{"compound": "OH-terminated m-HfO2(001) (7.6 bridging OH nm⁻²)", "system": "surface Hf atom (bonded to 6 O, and to N of the adsorbate; 0.9 Å below the adsorbate-free surface's top heavy atom) beside the adsorbed product of the step O-H* + O-Hf(NMe2)3* → (O)2Hf(NMe2)2* + HNMe2 (earlier: Hf(NMe2)4 binds at O-H and loses NMe2 as HNMe2), coverage 0.95 per nm²", "method": "HSE06 ΔSCF on r2SCAN+rVV10 geometries", "remark": "its lab check passed, but had no case like this; its calibration, in a metal, may not carry over; the product may have lower forms; less sure for a transition metal in a compound", "core-level Hf 4f7/2 binding energy (from the vacuum level of the adsorbate-free surface, calibrated to one measured line) [eV]": 21.35}
{"compound": "gas-phase ion-pair dissociation e⁻ + TaF4(NCO) → TaF3(NCO)⁺ + F⁻ + e⁻", "method": "CCSD(T)//ωB97X-D3(BJ)", "remark": "not checked against measurements", "thermochemical threshold energy at 0 K [eV]": 9.77}